Simulation summary

r2SCAN meta-GGA run on cubic InAs (space group F-43m), arsenic-site hydrogen, neutral, H relaxed off the site, like an interstitial beside a vacancy (remark: the host's gap nearly or wholly closes in this functional) finished: on-site spring constant k_min of hydrogen in the most compliant direction = 1.1 eV/Å², on-site force constant of H along the intermediate principal axis = 1.4 eV/Å², on-site IFC of H (stiffest axis) = 3.3 eV/Å²